DFT results

1. trigonal NaCaLaBr6 (#143): PBEsol C33 48.66 GPa, C44 21.63 GPa, ν_VRH 0.313, longitudinal sound velocity vl (polycrystalline) 3.457 km/s, transverse elastic wave velocity in the polycrystal 1.804 km/s, Debye temperature from elastic constants 199.9 K
2. Cs2CaCl4 (I4/mmm): r2SCAN calculated direct gap Eg,dir 5.893 eV